First-principles data

SevenNet-l3i5 (machine-learned potential) gives neutral antisite selenium on the sulfur sublattice in ordered PtS0.5Se1.5 (P3m1, trigonal) (24-atom simulation cell, with respect to the elemental phases) (remark: doubtful: it includes the strain energy of another functional's geometry) a defect formation energy of -0.03 eV.
DFT (PBE) gives Ta2VC3(001) (Immm, orthorhombic) (t_film = 18.3 Å) a computed VBM–CBM gap of 0.00 eV.
DFT (PBEsol) predicts that YLuV2O8 (I-4, tetragonal) has a hole effective mass (harmonic mean over directions) of 2.161 m_e.
revPBE predicts that δ3-molybdenum mononitride has a DOS within ~0.4 eV of EF of 0.406 states/eV per atom.
DFT (LDA) gives Mn2CoNi(110) (P4/mmm, tetragonal) (t_film = 4.0 Å) a work function of 4.37 eV.
DFT (PBEsol) gives the (11-20) surface of Ti2SiGe (P-6m2) (7.0 Å film) a work function of 3.47 eV.
DFT (PBEsol) predicts that a (111) film of NiAs2 (about 10 Å thick) has a work function of 4.81 eV.
PBE+D3(BJ) gives a sheet of ordered W0.5Mo0.5S2 (Pm, monoclinic) (3-layer slab) (remark: doubtful) a VBM depth below vacuum of 5.27 eV.